Relaxed structures from a DFT study of a free-standing 0.82 nm diameter [100] nanowire of HfSi2 (Cmcm); 12 atoms per repeat

They can include metastable forms, forms that only their symmetry keeps from distorting, and reference structures, such as a clean host or a free molecule. Many lattices were held, and may come from another functional.

A wire (4 Hf and 8 Si atoms), relaxed in PBEsol:
12
Lattice="3.6583 0 0 0 19.4 0 0 -9.7 16.8009" pbc="T F F"
Si 1.829 3.628 6.006
Si 0 5.116 5.954
Si 1.829 6.773 6.024
Hf 0 3.103 7.97
Hf 0 7.099 7.963
Si 1.829 5.112 8.287
Si 1.829 8.976 8.581
Si 1.829 1.286 8.788
Si 1.829 7.099 10.04
Si 1.829 3.323 10.305
Hf 0 5.171 10.332
Hf 0 1.514 10.556

A wire (4 Hf and 8 Si atoms), relaxed in r2SCAN:
12
Lattice="3.6583 0 0 0 19.4 0 0 -9.7 16.8009" pbc="T F F"
Si 0 5.207 5.053
Si 1.829 3.867 6.145
Si 1.829 6.389 6.135
Hf 0 7.294 7.946
Hf 0 2.992 8.049
Si 1.829 5.149 8.327
Si 1.829 1.207 8.846
Si 1.829 9.043 8.813
Si 1.829 7.112 10.06
Hf 0 5.141 10.307
Si 1.829 3.294 10.498
Hf 0 1.505 10.627
